DFT results

KMgSbTe3 (P21/m) was studied in r²SCAN+rVV10, where its shear modulus equals 12 GPa and its Young's modulus equals 29 GPa.
Within r²SCAN+U+rVV10, CoMoSeO6 (P21) is found to have a shear modulus of 19 GPa and a Young's modulus of 51 GPa.
VFeCoSi (F-43m) was studied in DFT-r2SCAN, where its shear modulus equals 114 GPa and its Young's modulus equals 294 GPa.
Within r²SCAN+rVV10, Mg2InSbN4 (Pmn21) is found to have a shear modulus of 64 GPa and a Young's modulus of 165 GPa.
Within DFT-r2SCAN, strontium gallium nitride (Sr3GaN3) (P63/m) is found to have a shear modulus of 41 GPa and a Young's modulus of 103 GPa.
the Ti-W-Re compound Ti3W2Re3 (Immm) was studied in DFT-r2SCAN, where its shear modulus equals 121 GPa and its Young's modulus equals 312 GPa.
Within DFT-PBEsol, niobium nickel palladium antimonide (Nb8Ni2PdSb4) (I-42m) is found to have a shear modulus of 70 GPa and a Young's modulus of 185 GPa.
CoRu6Al (P4/mmm) was studied in DFT-r2SCAN, where its shear modulus equals 116 GPa and its Young's modulus equals 304 GPa.
strontium manganese phosphide (SrMn2P2) (I4/mmm) was studied in DFT-r2SCAN, where its shear modulus equals 29 GPa and its Young's modulus equals 74 GPa.
Within DFT-r2SCAN, LaGaTeO6 (P-31c) is found to have a shear modulus of 60 GPa and a Young's modulus of 158 GPa.
Within DFT-r2SCAN, copper antimony disulfide (Pnma) is found to have a shear modulus of 9 GPa and a Young's modulus of 23 GPa.
Within DFT-r2SCAN, yttrium hafnium nitride (Y5HfN4) (C2/m) is found to have a shear modulus of 77 GPa and a Young's modulus of 189 GPa.